DFT results

Q: What does LDA give for Vac_Sc^{0} in rhombohedral Al3MoSc2 [R-3m] (periodic cell with 24 atoms)?
A: The electronic DOS in a window of about ±0.4 eV centered on the Fermi energy is 0.727 states/eV per atom.

Task: estimate the PBEsol result for Mg substituting for Ag in CaAgZnSi2 [I-4m2] (1 in 5).
Answer: electronic DOS in a window of about ±0.4 eV centered on the Fermi energy 0.192 states/eV per atom

Task: estimate the HSE12s result for Nb_Ta in a sheet of TaHf2SSe5 (1 out of 5) (remark: doubtful: the cells may differ in a second way, such as a distortion that only some of them made, so their differences needn't come from the stated change).
Answer: electronic DOS in a window of about ±0.4 eV centered on the Fermi energy 0.252 states/eV per atom

Q: What does HSE06 give for Si_Ga in tetragonal AlGa2CuSr [I-4m2] (1 out of 10)?
A: The electronic DOS in a window of about ±0.4 eV centered on the Fermi energy is 0.280 states/eV per atom.

Task: estimate the GAM result for Ge_Ga in tetragonal GaZn3Sr [I4mm] (1 out of 5).
Answer: electronic DOS in a window of about ±0.4 eV centered on the Fermi energy 0.459 states/eV per atom

Task: estimate the PBEsol result for Hf3CrAl2C2 [P3m1].
Answer: electronic DOS in a window of about ±0.4 eV centered on the Fermi energy 0.478 states/eV per atom, largest on-site spin moment 0.000 μB and degree of spin polarisation around EF 14.20 %

Task: estimate the PBEsol result for YSc2WHf3N8 [C2/m].
Answer: electronic DOS in a window of about ±0.4 eV centered on the Fermi energy 0.287 states/eV per atom and mixing energy relative to Sc3WHf3N8 and Y3WHf3N8 in the R-3m structure 16.90 meV per atom

Task: estimate the PBEsol result for D88 Zr5Si3.
Answer: electronic DOS in a window of about ±0.4 eV centered on the Fermi energy 0.522 states/eV per atom

Task: estimate the LDA result for B_i^{0} in tetragonal In3ZnBa [I4mm] (periodic cell with 25 atoms).
Answer: electronic DOS in a window of about ±0.4 eV centered on the Fermi energy 0.334 states/eV per atom

Q: What does HISS give for monoclinic Cu5NiCo [C2/c]?
A: The electronic DOS in a window of about ±0.4 eV centered on the Fermi energy is 0.213 states/eV per atom, the degree of spin polarisation around EF is -8.05 % and the largest on-site spin moment is 1.937 μB.

Q: What does vdW-DF-C09 give for Ga substituting for Al in LaNiAl [P21/c] (1 in 8)?
A: The electronic DOS in a window of about ±0.4 eV centered on the Fermi energy is 0.609 states/eV per atom.

Q: What does r²SCAN give for Te_Fe^{0} in orthorhombic Fe2RbTe3 [Cmcm] (periodic cell with 24 atoms)?
A: The electronic DOS in a window of about ±0.4 eV centered on the Fermi energy is 0.397 states/eV per atom, the degree of spin polarisation around EF is -12.62 %, the total spin magnetic moment of the cell is 3.052 μB and the largest on-site spin moment is 3.050 μB.

Task: estimate the rev-vdW-DF2 result for monoclinic ZnAg2Ca3 [C2/m].
Answer: electronic DOS in a window of about ±0.4 eV centered on the Fermi energy 0.696 states/eV per atom

Task: estimate the r²SCAN result for Al_Cu (site 1 of 2) in tetragonal Cu3AsS4 (1 out of 12).
Answer: electronic DOS in a window of about ±0.4 eV centered on the Fermi energy 0.288 states/eV per atom

Task: estimate the HSE06 result for a neutral Au vacancy in Pd5AuCu2 [I4/mmm] (32-atom cell).
Answer: electronic DOS in a window of about ±0.4 eV centered on the Fermi energy 0.535 states/eV per atom

Task: estimate the r2SCAN+rVV10 result for Vac_Hf^{0} (site 1 of 6) in monoclinic TiHf6C5N2 [Cm] (periodic cell with 42 atoms) (remark: doubtful: the average over energy may be far from the value at the Fermi level itself, and can even change the other way).
Answer: electronic DOS in a window of about ±0.4 eV centered on the Fermi energy 0.123 states/eV per atom

Task: estimate the SG4 result for orthorhombic Al3CuLa [Fmm2].
Answer: electronic DOS in a window of about ±0.4 eV centered on the Fermi energy 0.294 states/eV per atom

Q: What does HSE06 give for orthorhombic PdNbSi [Pnma]?
A: The electronic DOS in a window of about ±0.4 eV centered on the Fermi energy is 0.426 states/eV per atom.

Q: What does HSE06 give for Th3P4-type La3Te4?
A: The electronic DOS in a window of about ±0.4 eV centered on the Fermi energy is 0.639 states/eV per atom.

Q: What does rev-vdW-DF2 give for Sb substituting for Pt in TiPtTe4 [P-3m1] (1 in 4)?
A: The electronic DOS in a window of about ±0.4 eV centered on the Fermi energy is 0.506 states/eV per atom.

Task: estimate the r²SCAN result for tetragonal AlY2MgN [P4/mmm].
Answer: electronic DOS in a window of about ±0.4 eV centered on the Fermi energy 0.178 states/eV per atom

Task: estimate the PBEsol result for Cu_Ag in orthorhombic Sn5Ag [Fmmm] (1 out of 4).
Answer: electronic DOS in a window of about ±0.4 eV centered on the Fermi energy 0.439 states/eV per atom

Task: estimate the r²SCAN result for Ga_Al in hexagonal Al3ZnMg3 [P63/m] (1 out of 12) (remark: doubtful).
Answer: electronic DOS in a window of about ±0.4 eV centered on the Fermi energy 0.350 states/eV per atom

Q: What does PBEsol give for vanadium at the zirconium position in tetragonal Ni2ZrSi2 [I4/mmm] (1 out of 5)?
A: The electronic DOS in a window of about ±0.4 eV centered on the Fermi energy is 0.634 states/eV per atom, the degree of spin polarisation around EF is -0.66 %, the total spin magnetic moment of the cell is 0.657 μB and the largest on-site spin moment is 0.794 μB.